According to CCSD(T)//ωB97X-D3(BJ), the gas-phase dissociative ionization e⁻ + SiH2(NCMe) → SiH(NCMe) + H⁺ + 2 e⁻ (NCMe: acetonitrile) (remark: not checked against measurements) has a thermochemical threshold at 0 K of 16.76 eV. According to r²SCAN+rVV10 on r²SCAN geometries, cleavage through a sheet of W on Cu sites in the (111) plane of copper (Fm-3m, No. 225) (4.52 W per nm² or 1 per 4 primitive cells of the plane, neutral cell, cut between atomic planes 2.06 Å apart) (remark: the same calculation in r2SCAN missed its lab check) has a segregation energy per W atom from the bulk to the relaxed fracture surface (negative for an embrittler) of 0.36 eV and a relative shift of the relaxed separation work from the pure-crystal value of 7.0 %.